First-principles data

Task: estimate the RPBE result for a single Rh adatom at a B-type step on Rh(111) with Al in every other edge site (remark: the same calculation in r2SCAN+rVV10 missed its lab check on metal adatoms; the adatom is metastable, as it's lower once it enters or rearranges the surface; the added element's arrangement is assumed).
Answer: atomic adsorption energy at the ascending step edge, relative to the free atom (negative if bound) -4.465 eV